* PtTe₂/Sb₂Te₃ monolayer: r2SCAN+rVV10 work per unit area to rigidly separate the interface 0.281 J/m², interlayer spacing at the contact 3.41 Å, contact work function 4.42 eV, vacuum level change (sheet-covered minus bare surface) -0.0451 eV